DFT results

Crystal, Space group, System, Functional, Result
(011) twin boundary in MnP-type NiSi with interstitial fluorine, -, with 1.51 solute atoms per square nanometre, DFT-r2SCAN, "minimum F-Si distance 1.63 Å; minimum F-Ni distance 2.04 Å; Bader partial charge on the F solute -0.92 e; increase in normal expansion over the pure, solute-free grain boundary 0.26 Å"
cobalt monosilicide, "P213, cubic", "F_i migration, rate-limiting transition state for 3D diffusion, F with 2 Si and 2 Co neighbors", DFT-r2SCAN, minimum F-Si distance 1.76 Å; minimum F-Co distance 1.99 Å; d(F–nearest ideal Si site) 1.37 Å; jump length of F 2.29 Å
trimolybdenum silicide, "Pm-3n, cubic", "point defect F_i, another low-lying interstitial site, fluorine adjacent to 1 silicon and 3 molybdenum atoms, 1.35 Å from the nearest silicon position in the perfect crystal", DFT-r2SCAN, minimum F-Si distance 1.76 Å; minimum F-Mo distance 2.15 Å
titanium monosilicide, "Pnma, orthorhombic", "F_i migration, highest saddle point on the [010] migration path, F adjacent to 1 Si and 2 Ti", DFT-r2SCAN, minimum F-Si distance 1.73 Å; minimum F-Ti distance 1.99 Å; d(F–nearest ideal Si site) 1.42 Å; jump length of F 1.59 Å
interstitial F at the Σ11 (113)[1-10] symmetric tilt grain boundary in fluorite CoSi2, -, 2.13 solute atoms per nm², DFT-r2SCAN, "minimum F-Si distance 1.75 Å; increase in normal expansion over the pure, solute-free grain boundary 0.01 Å"
titanium disilicide, "Fddd, orthorhombic", "F_i migration, rate-limiting transition state for 3D diffusion, F with 1 Si and 1 Ti neighbors", DFT-r2SCAN, minimum F-Si distance 1.73 Å; minimum F-Ti distance 1.98 Å; d(F–nearest ideal Si site) 1.23 Å; jump length of F 1.74 Å
dipalladium silicide, "P-62m, hexagonal", "F_i migration, top of the minimum-energy path for diffusion along [001], 1 Si in the first coordination shell of F", DFT-r2SCAN, minimum F-Si distance 1.66 Å; d(F–nearest ideal Si site) 1.24 Å; jump length of F 2.19 Å